Calculated properties

At the r²SCAN-D4//ωB97X-D3(BJ) level, gaseous InMe(SiH3) (name: methyl(silyl)indium) (remark: not checked against measurements) shows a vertical ionization energy of 6.88 eV, an adiabatic ionization energy of 6.00 eV, a vertical electron affinity (VEA) of 0.94 eV, an adiabatic electron affinity (AEA) of 1.56 eV and a vertical detachment energy (VDE) of the anion of 1.86 eV.
According to ωB97M-V//ωB97X-D3(BJ), gaseous ZrHCl3 (name: trichlorohydridozirconium) (remark: not checked against measurements) has a vertical ionization energy of 11.57 eV, an IP_ad (cation rearranges during geometry optimization) of 9.84 eV, a vertical electron affinity (VEA) of 1.05 eV, an adiabatic electron affinity (AEA) of 1.54 eV and a vertical detachment energy (VDE) of the anion of 2.02 eV.
According to PBE0-D3(BJ)//ωB97X-D3(BJ), gaseous P(OMe)3 (name: trimethoxyphosphine) (remark: not checked against measurements) has a vertical ionization energy of 8.98 eV and an adiabatic ionization energy of 7.94 eV.
According to PBE0-D3(BJ)//ωB97X-D3(BJ), gaseous Zr(OH)3 (name: trihydroxozirconium) (remark: not checked against measurements) has a vertical ionization energy of 6.56 eV, an adiabatic ionization energy of 6.33 eV, a vertical electron affinity (VEA) of 0.06 eV, an adiabatic electron affinity (AEA) of 0.21 eV and a vertical detachment energy (VDE) of the anion of 0.68 eV.
According to ωB97M-V//ωB97X-D3(BJ), gaseous TaCl(NH2) (name: amidochlorotantalum) (remark: not checked against measurements; a ground state's spin is unsure; spin-contaminated) has a vertical ionization energy of 7.44 eV, an adiabatic ionization energy of 7.23 eV, a vertical electron affinity (VEA) of 0.71 eV and an adiabatic electron affinity (AEA) of 0.87 eV.
According to ωB97M-V//ωB97X-D3(BJ), gaseous InCl2(NSi2H6) (name: dichloro(disilylamido)indium) (remark: not checked against measurements) has a vertical ionization energy of 9.87 eV, a vertical electron affinity (VEA) of 0.78 eV, an adiabatic electron affinity (AEA) of 2.28 eV and a vertical detachment energy (VDE) of the anion of 3.46 eV.
According to ωB97M-V//ωB97X-D3(BJ), gaseous NbCl5(AsH3) (name: (arsine)pentachloroniobium) (remark: not checked against measurements) has a vertical ionization energy of 10.31 eV, a vertical electron affinity (VEA) of 2.86 eV, an adiabatic electron affinity (AEA) of 3.27 eV and a vertical detachment energy (VDE) of the anion of 3.53 eV.
According to r²SCAN-D4//ωB97X-D3(BJ), gaseous Si(nPr) (name: propylsilicon) (remark: not checked against measurements) has a vertical ionization energy of 7.11 eV, an adiabatic ionization energy of 6.71 eV, a vertical electron affinity (VEA) of 0.97 eV and a vertical detachment energy (VDE) of the anion of 1.12 eV.